First-principles data

| Formula | Space group | Case | Theory | Distance from Ge to O (the 3 nearest O) [Å] | Stretching force constant between Ge and O (the 3 nearest O) [eV/Å²] | Distance from Ge to O (the 4th nearest O) [Å] | Stretching force constant between Ge and O (the 4th nearest O) [eV/Å²] | Distance from Ge to O (the 5th nearest O) [Å] | Stretching force constant between Ge and O (the 5th nearest O) [eV/Å²] |
|---|---|---|---|---|---|---|---|---|---|
| rhombohedral ZnInGaO₄ | R3m, No. 160 | substitutional Ge on the Ga site, ordered model, q = +1 | r²SCAN | 1.84 | 12.5 | 1.89 | 8.3 | 1.91 | 7.6 |